CHGNet 0.3.0+D3(BJ) (machine-learned potential) gives C10H2I2O2S2 (#14) (at 6 gigapascals) (remark: without LO-TO splitting) a highest phonon wavenumber at q = 0 (without LO–TO splitting) of 3209 1/cm.
PBEsol gives BiCuO2 (#166) (remark: without LO-TO splitting) a highest phonon wavenumber at q = 0 (without LO–TO splitting) of 622 1/cm.
r²SCAN gives Sr5LaN4 (#12) a cell volume per atom of 24.1 A^3/atom.
PBEsol+DMFT predicts that Sc2TaFe2 (#65) has a highest long-lived on-site d-electron moment in the paramagnetic (PM) phase of 0.175 μ_B, a maximum short-time (τ = 0) d-shell moment of 1.682 μ_B and a quasi-particle mass in units of the bare band mass of 1.145.